Computed values

Y2O (P63mc, No. 186) by r²SCAN → mean atomic volume 20.6 A^3/atom
LiSr2AgO4 (P4/mmm, No. 123) by AM05 → theoretical min. direct gap 0.780 eV
Ti2NbV2Fe (C2/m, No. 12), -4.5% (100) biaxial strain by HSE12s → mean atomic volume 14.1 A^3/atom
Mg6TeS5 (Cm, No. 8) by DFT-LDA → average high-frequency dielectric constant 4.487, polarization-averaged long-wavelength refractive index 2.118